- NaInSnF6 (P312): r2SCAN average electron effective mass 0.65 mₑ
- Ni3Co7 (C2/m, No. 12): EAM (force field) (remark: without LO-TO splitting) highest-frequency Γ mode without LO–TO splitting 317 cm-1
- H8P2ClF (F-43m, No. 216): r2SCAN (remark: doubtful) direction-averaged hole mass mh (harmonic mean) 1.669 mₑ
- CoPd2CuSn4 (P3m1, No. 156): PET-OMat-S (machine-learned potential) (remark: without LO-TO splitting) highest-frequency Γ mode without LO–TO splitting 223 cm-1